We ran r2SCAN+rVV10 on Cmcm Sr2Ta2O7(010) on Fd-3m ZnAl2O4(110) and found that its W_sep is 1.26 J/m², its shortest distance across the interface is 1.85 angstrom and its interface dipole is -1.98 eV.
We ran r²SCAN on the CaPbF₄ (101) surface in P4/mmm and found that its ionization potential (IP) is 6.89 eV.
When the Ag(110)/ZrOS(110) interface is calculated with r2SCAN+rVV10 with HSE06 band edges (remark: this method failed a lab check: a barrier's change between two metals on one substrate), the electron Schottky barrier is 0.973 eV and the hole Schottky barrier is 2.51 eV.
We ran r2SCAN+rVV10 on Bi(0001) on olivine-type BeAl₂O₄(100) and found that its metal–substrate distance is 2.39 angstrom.